Computed values

RS-DDH gives tetragonal BeMgO$_2$ in I$\bar{4}$2d, No. 122 a calculated lowest direct bandgap of 7.872 eV.

DFT-PBEsol predicts that tetragonal BaScGeF in P4/nmm, No. 129 has a conduction-band effective mass of 2.31 m₀.

DFT-r2SCAN gives Sr3TaN3 in Cmcm a calculated band gap E$_g$ of 1.27 eV.

MACE-MPA-0 (machine-learned potential) gives orthorhombic Fe$_7$Ni in Pmmm, No. 47 ((001) plane strained biaxially by -1.5%) a volume per atom of 11.6 Å^3/atom.